DFT results

Cd<sub>4</sub>Mg<sub>2</sub>Zn<sub>2</sub>Se<sub>3</sub>Te<sub>5</sub> (space group Pm) / GGA-PBE / computed energy band gap: 0.72 eV
Sn2SSe (space group Pmc21), sheet, 1 layer / PBE0@PBE / computed energy band gap: 2.37 eV